DFT results

Compound & Symmetry & System & Theory & Remark & Result \\
\hline
Pt3 Y5 & P6$_{3}$/mcm, #193 & crystal structure from r2SCAN & LAK & - & mean Fermi velocity v$_{F}$ 2.64 ×10⁵ m/s \\
surface reaction chain-C6(ads) → 2 CCC(ads) on the Si-terminated (110) surface of Mo$_{3}$Si & - & chain-C6: a chain of bare carbon atoms & rev-vdW-DF2 & not checked against measurements & reaction energy with each species adsorbed separately 0.80 eV \\
amorphous TiO2 with 4.1 OH per nm², carrying the product of O-H* + MoF6 → O-MoF5* + HF (with that O pulled off the surface in the product's settled form) & - & reaction MoOF5* + H2 → MoHF5(OH)*, lateral cell area 1.46 nm², under 10 Pa of gas & transition-state theory on HSE06-D3(BJ)//r²SCAN+rVV10 & not checked against measurements; one patch of a glass that a learned potential made; the precursor's own reaction is doubtful; the reference surface relaxed to a lower form; with estimated vibrations & log10 of the first-order rate constant for reaction of the adsorbed species, in s⁻¹, at 250 °C -12.4 \\
C-substituted ZrO$_{2}$ with the tetragonal P42/nmc structure and an C cation fraction of 6.25% & - & zero external stress, random alloy modelled by one Zr$_{30}$C$_{2}$O$_{64}$ SQS & HSE06 on r²SCAN+rVV10 geometries & not checked against measurements; the tetragonal cell is distorted, and is tetragonal only on average & calculated E$_{gap}$ (counting any defect levels) 5.6 eV \\
amorphous Si$_{3}$N$_{4}$ with 4.3×10¹⁴ cm⁻² NH$_{2}$ and 4.3×10¹⁴ cm⁻² NH & - & reaction N-H* + RuCpEt(CO)2 → N-RuEt(CO)2* + CpH (RuCpEt(CO)2 = dicarbonyl(cyclopentadienyl)(ethyl)ruthenium), 1.16 nm² periodic slab model & ωB97M-V//r²SCAN+rVV10 & not checked against measurements; its edge-sharing tetrahedra may be unusually reactive; one patch of a glass that a learned potential made; the slab has a lower form & ΔE$_{r}$ for forming the adsorbed products from the non-interacting reactants 0.61 eV; reaction energy from the separated reactants to the separated products 1.38 eV; ΔE$_{des}$ (gaseous product) 0.77 eV \\
Li1 O3 Ta1 & R3c, #161 & LiNbO$_{3}$ prototype, [0001] tensile loading, all other stresses zero & DFT (r2SCAN) & past the first instability in r2SCAN & frequency of the softest non-translational phonon mode in a small supercell under 15% tensile strain (negative values denote imaginary modes) 2.39 THz; frequency of the softest non-translational phonon mode in a small supercell under 17.5% tensile strain (negative values denote imaginary modes) 1.85 THz \\
reaction TaHCp2* → TaH(Cp)* + (Cp)* on Si-terminated TaSi2(10-12) & - & - & optB88-vdW//rev-vdW-DF2 & the same calculation in rev-vdW-DF2 missed its lab check; the barrier may be far too high, as the path may not begin at the reactant's lowest pose & forward activation barrier from the adsorbed reactant 1.03 eV \\
Al1 Cu1 & C2/m, #12 & randomly distributed substitutional Al on Cu sites, 12.0 defects per 100 lattice sites, i.e. 24% of the Cu sublattice & LDA on PBEsol geometries & - & density of states at the Fermi level 0.30 states/(eV atom) \\